Task: estimate the MACE-MPA-0 (machine-learned potential) result for tetragonal LaLuAl2O6 [P4/nbm].
Answer: ΔEf -3.42 eV per atom

Q: What does MACE-MPA-0 (machine-learned potential) give for monoclinic C2Si3O10 [C2]?
A: The ΔEf is -2.13 eV per atom.